First-principles data

| Crystal | Space group | System | Functional | Remark | Result |
|---|---|---|---|---|---|
| Si (Fd-3m) with Sn on 1.56% of the Si sites (7.7×10²⁰ cm⁻³) | - | periodic array of neutral dopants, at the undoped r2SCAN lattice, no spin-orbit coupling | LAK on r2SCAN geometries | the same calculation in HSE06 missed its lab check | calculated change in the band gap on doping (between the host-like band edges) -0.045 eV |
| monoclinic (P21/c) ZrO2 with Gd on 6.25% of the cation sites and compensating vacancies on 1.56% of the O sites | - | clamped to the polar phase's (001) plane at -1% biaxial strain, in its own lowest orientation, one quasi-random Zr30Gd2O63 cell | HSE06 on r2SCAN+rVV10 geometries | not checked against measurements; 4f levels left out | highest filled level relative to the polar Pca21 film's (aligned at the anions) -0.11 eV; lowest empty level relative to the polar Pca21 film's (aligned at the anions) 0.05 eV |
| bare Si(001)-(2×1) surface with rebonded SB steps | - | reaction SiH2Cl2(g) → SiHCl2* + H* (dissociative adsorption) at two neighbouring rebonded atoms at a step's foot (bare Si and bare Si), slab model with a 4.73 nm² lateral cell | RPBE//r2SCAN+rVV10 | r2SCAN+rVV10 missed its lab check on barriers; a structure isn't fully relaxed; its electronic state is in doubt; the steps were kept buckled, though a level form with spins is lower in some methods | reverse barrier 1.89 eV |
| C | #227 | substitutional tin atom | DFT-HSE06 | not converged with the cell's size | zero phonon line (electron capture at charge +1) 5.11 eV; relaxation energy (electron capture at charge +1) 0.16 eV; mean phonon energy (electron capture at charge +1) 149 meV; lower bound on the Huang Rhys factor (electron capture at charge +1) 1.1; classical barrier to nonradiative capture (electron capture at charge +1) 37.14 eV; emission peak if radiative (electron capture at charge +1) 4.94 eV |
| P42/nmc tetragonal modification of HfO₂ | - | film constrained in plane to the (011) net of the polar phase, biaxially strained by +3%, in its own energetically favored orientation | DFT-r2SCAN | not checked against measurements; the tetragonal cell is distorted, and is tetragonal only on average | mean optical permittivity 4.65 |
| wurtzite ZnO with Ca on 16.7% of the cation sites | - | stress-free, one quasi-random Zn40Ca8O48 cell | DFT-HSE06 | not checked against measurements | longitudinal sound speed along c at open circuit 6.08 km/s |
| SiHMe3 adsorbed on amorphous SiO2 with 4.1 OH per nm² | - | coverage 0.69 per nm², intact | HSE06-D3//r2SCAN+rVV10 | the same calculation in r2SCAN+rVV10 missed its lab check; one small patch, and a learned potential made the glass; the surface is metastable, as it has a lower form | adsorption energy (negative if bound) -0.78 eV |
| Ru(0001), with a quarter layer of O in hcp hollows (2×2) | - | bis(cyclopentadienyl)ruthenium adsorbed, 1.01 nm² cell | r2SCAN+rVV10 | not checked against measurements | molecular adsorption energy (negative if bound) -1.11 eV |